Simulation summary

ZnGaAlTe4 (space group I-4), electrons by HSE06 + spin-orbit coupling -> thermoelectric power at 600 K and a carrier density of 1e+18 cm⁻³ -475 uV/K, thermoelectric power at 600 K and a carrier density of 1e+19 cm⁻³ -282 uV/K, thermoelectric power at 600 K and a carrier density of 1e+20 cm⁻³ -127 uV/K, thermoelectric power at 600 K and a carrier density of 1e+21 cm⁻³ -71 uV/K